Computed values

Calculations on CrClBr$_{2}$ (C2/m) with r2SCAN+rVV10 yield a mean spacing of neighbouring layers of 6.073 angstrom.
Calculations on VTeSe$_{4}$ (C2/m) with rVV10 yield a mean spacing of neighbouring layers of 6.002 angstrom.
Calculations on MoReS$_{3}$Se (Cm) with r2SCAN+D3(BJ) yield a mean spacing of neighbouring layers of 6.266 angstrom.
With HSE06+D3, we obtain for ZrSn$_{2}$S$_{5}$Se (Cm) a mean spacing of neighbouring layers of 6.167 angstrom.
Calculations on ZnPSeS$_{2}$ (C2/m) with HSE06+D3 yield a mean spacing of neighbouring layers of 6.733 angstrom.
With r2SCAN+D3(BJ), we obtain for TaMo$_{2}$S$_{3}$Se$_{3}$ (Cm) a mean spacing of neighbouring layers of 6.236 angstrom.
With r2SCAN+D3(BJ), we obtain for NbNi2Te2Se (P21/m) a mean spacing of neighbouring layers of 6.665 angstrom.
With r2SCAN+D3(BJ), we obtain for W$_{3}$S$_{4}$Te$_{2}$ (Cm) a mean spacing of neighbouring layers of 6.605 angstrom.
Calculations on Hf5SSe9 (Cm) with r2SCAN+D3(BJ) yield a mean spacing of neighbouring layers of 6.178 angstrom.
Calculations on Sn$_{3}$S$_{4}$Se$_{2}$ (C2/m) with r2SCAN+D3(BJ) yield a mean spacing of neighbouring layers of 6.066 angstrom.
Calculations on Nb2Sn3S6Se4 (Cm) with r2SCAN+D3(BJ) yield a mean spacing of neighbouring layers of 5.932 angstrom.
With r2SCAN+D3(BJ), we obtain for HfSeTe (Cm) a mean spacing of neighbouring layers of 6.615 angstrom.
Calculations on HfV2SnS8 (Pm) with r2SCAN+D3(BJ) yield a mean spacing of neighbouring layers of 5.752 angstrom.
Calculations on TaSnS$_{4}$ (P2$_{1}$/m) with r2SCAN+D3(BJ) yield a mean spacing of neighbouring layers of 5.868 angstrom.
Calculations on Zr2S3Se (C2/m) with HSE06+D3 yield a mean spacing of neighbouring layers of 6.255 angstrom.
With HSE06+D3, we obtain for ZrSnS$_{3}$Se (Cm) a mean spacing of neighbouring layers of 6.147 angstrom.